Computed values

Within HSE06, a carbon dangling bond back-bonded to three silicon atoms near the interface of SiO2 on the polar basal faces of 4H-SiC (model #3) (C-face (000-1) 4H-SiC under study at interface 2 with SiO2, defect depth 0.9 Å in the 4H-SiC) (remark: one site in one model; this method failed its lab check) is found to have a vertical 0-to--1 level measured from the valence band maximum of 4H-SiC of 2.32 eV, a Franck-Condon shift in the final state of the 0 → -1 charge transition of 0.60 eV, a vertical -1-to-0 level measured from the valence band maximum of 4H-SiC of 1.13 eV, a Franck-Condon shift in the final state of the -1 → 0 charge transition of 0.60 eV and a mass-weighted displacement ΔQ between charge states 0 and -1 of 1.2 amu^½ Å.